r²SCAN molecular dynamics gives one impact of a neutral 50 eV Ne atom on fluorinated m-HfO2(-111) (18.3 F/nm²) (incident along the normal, on a line that passes 1.14 Å from F 1.0 Å above the top and 1.30 Å from Hf 0.5 Å below the top, slab at 0 K, depths below the host's highest atom, negative above it) (remark: one trajectory, not a mean) a kinetic energy of the slab (at 435 fs) of 12.78 eV. PBEsol predicts that Zn0.67Mg0.33O (wurtzite), La content 8.33% of cation sites, compensating cation vacancies 4.17% of cation sites (stress-free, one quasi-random Zn26Mg16La4O48 cell, uniform polarization reversal through the layered hexagonal structure) (remark: not checked against measurements; includes an atom's hop to another site) has a spontaneous polarization (half the charge switched along c) of 80.9 μC/cm². r2SCAN gives a Si3≡C• dangling bond near the SiO2/4H-SiC polar-face interfaces, model 3 (0.9 Å into the 4H-SiC from interface 2, the C face, (000-1), of 4H-SiC against SiO2) (remark: one site in one model; the same calculation in HSE06 failed its lab check) a transition level above valence band of 4H-SiC (0/-1) of 1.39 eV. r2SCAN gives a free-standing (001) slab, 1.93 nm thick, of titanium trialuminide in I4/mmm (D022 structure, 9 atomic layers, both faces Al-terminated, 300 K, current along [010], by projection on atomic spheres) a share of the ballistic conductance (layer 1 from the top, Al) of 2.5 %. r2SCAN gives an O atom (bonded to 3 Ga; 2.50 Å from the defect) at an O vacancy with one H 2.4 Å away (charge -1; as H on metal; the missing O was bonded to 4 Ga; the metals nearest to the vacant site are Ga at 1.2 Å, Ga at 1.5 Å, Ga at 3.2 Å, Ga at 3.4 Å and Ga at 3.4 Å) in amorphous Ga2O3 (remark: not checked against measurements; a learned potential made the glass; metals trap two of the electrons; without the cell's charged background, about 0.2 eV higher per unit of positive charge; with the core hole its sign may differ) an initial-state O 1s binding-energy shift (relative to its element's mean in the defect-free film) of 0.19 eV and an initial-state O 1s binding-energy shift (relative to the same atom without the defect) of 0.19 eV. PBE0-D3(BJ)//ωB97X-D3(BJ) gives the gas-phase proton-transfer reaction Mo(CH3O)2Cl3 + CH3OH → Mo(CH3O)3Cl2 + HCl (remark: the same calculation in ωB97M-V missed its lab check on activation energies; the saddle lies below the separated products) an activation enthalpy at 298 K (from separated reactants, doublet path) of -14.9 kJ/mol. rev-vdW-DF2 gives the surface reaction SiH3CH3_ad → SiH2CH3_ad + H_ad on Si-precovered, Si-terminated C54-TiSi2(111) (8.8 Si_ad nm⁻²) (1.36 nm² cell) a Si-H distance in the transition state (breaking bond) of 1.76 Å, a magnitude of the transition state's imaginary frequency (rigid slab) of 222 cm-1, a net Bader charge on the adsorbate in the transition state of -0.15 e and a zero-point correction to the forward barrier of -0.05 eV. r2SCAN predicts that BP:Te (F-43m, [Te] = 1.3×10²¹ cm⁻³, 3.12% of the P sublattice) (periodic array of neutral dopants, at the undoped r2SCAN lattice, no spin-orbit coupling) (remark: not checked against measurements) has a band velocity relative to the undoped band's (corrected for the array's band folding, at the Fermi surface) of 0.99, a spectral weight kept by the unfolded band (at the Fermi surface) of 98 %, a share of the band on Te (at the Fermi surface) of 5.3 % and a share of the band on the replaced atom before doping (at the Fermi surface) of 1.9 %. HISS gives extra O atom at an interstitial site near the amorphous Al2O3/amorphous SiO2 interface (5.6 Å into the amorphous SiO2 from interface 1, bonded to 1 O + 1 Si at charge +1, bonded to 2 Si at charge -2) (remark: one site in one model; not converged with the cell's size; the same calculation in HSE06 missed its lab check) an effective correlation energy U (charge 0) of 3.70 eV and an effective correlation energy U (charge -1) of -0.67 eV. HSE06 gives a B_Mg-F_O pair in magnesia (charge +1, spin 1/2, about Cs symmetry, nucleus: O with 6 Mg at 2.04 to 2.13 Å, 4.19 Å from the atom with the most spin, mean of 2 alike) a net p spin on the atom (in its PAW sphere) of 0.001 electrons. r²SCAN+rVV10 predicts that the band of the O-C stretch of CH3 bonded to O (mixed with the Si-O stretch of O bonded to Hf and Si; 2 modes per cell) at the reacting site after the step O-H* + O-Hf(OMe)3* → (O)2Hf(OMe)2* + MeOH (earlier: Hf(OMe)4 monomer binds at O-H and loses OMe as MeOH) on amorphous SiO2 with 4.1 OH per nm² (1.5 nm² cell) (remark: one small patch, and a learned potential made the glass; the product may have lower forms) has a mean length of the stretching bonds of 1.407 Å, a Cartesian force constant between the bond's two atoms (along the bond) of 22.0 eV/Å² and a share of the named motion in the band of 54 %. r2SCAN predicts that an O atom (bonded to 2 In and 2 Ga; 3.42 Å from the defect) at an O vacancy with one H 5.5 Å away (charge +1; as H on metal; the missing O was bonded to 1 In and 2 Ga; the metals nearest to the vacant site are Ga at 1.8 Å, Ga at 2.1 Å, In at 2.3 Å, Ga at 2.8 Å and Ga at 3.3 Å) in non-crystalline In–Ga–Zn oxide with [In]:[Ga]:[Zn] = 2:3:1 (remark: such values missed their lab check; a learned potential made the glass) has a quadrupole coupling C_Q of ¹⁷O of -1.48 MHz and a field-gradient asymmetry η of 0.06. r²SCAN with HSE06 band edges predicts that the point defect Re_Sc in C-type scandia (on the 8a site with 6 O neighbours at a mean 2.12 Å, with the pure elements as reservoirs) (remark: not checked against measurements) has a formation energy with Fermi level in mid gap of 6.44 eV and a most stable charge with Fermi level in mid gap of 1 e. r2SCAN gives zinc(II) oxide in P63mc (wurtzite structure, in compression along [0001], other stresses relaxed) a shortest Zn-O distance (among the unstrained crystal's neighbours, at the highest stress) of 1.97 Å and a longest Zn-O distance (among the unstrained crystal's neighbours, at the highest stress) of 1.99 Å. r²SCAN on r²SCAN+rVV10 geometries gives an F atom (in F5W; bonded to W; F-W 1.86 Å; one of 4 alike) of the adsorbed product of the step S-H* + WF6 → S-WF5* + HF on zinc-blende ZnS(110) with 1 H2S per top Zn (⅓ dissociated into SH and H) (coverage 0.82 per nm²) (remark: the surface is metastable, as it has a lower form; the product may have lower forms; less sure, as electrons probably drifted into a level that the hole pulls down) a Bader charge of F (with the core hole, counting its charge) of 0.04 e and an adsorbate's gain of Bader electrons with the core hole (which overstates the charge transfer) of 0.38. r²SCAN-D4/SMD//B3LYP-D4 gives the reaction of H3PO4(aq) with the low-k SiOCH model cluster Si(CH3)(OH)2-OSiH3 that cleaves the Si–O bond (4 further explicit waters, etchant at 1 mol/L, associative path) (remark: this method missed its lab check; the change with temperature is unreliable) a log10 of the Eyring rate per bond in s⁻¹ (80 °C, 1 mol/L of etchant) of 1.1 and a log10 of the Eyring rate per bond in s⁻¹ (160 °C, 1 mol/L of etchant) of 1.2.